A (11-20) film of FrLuSe₂ (~8 Å thick, indexed on the ordered crystal's axes, outermost Fr replaced by Cs) was studied in GGA-PBEsol, where its electron affinity equals 2.20 eV.
the ordered Mg₀.₅Cd₀.₅Se₀.₇₅Te₀.₂₅(112̄0) surface [R3m, No. 160] (slab thickness = 4.3 Å) was studied in GGA-PBEsol, where its electron affinity equals 3.51 eV.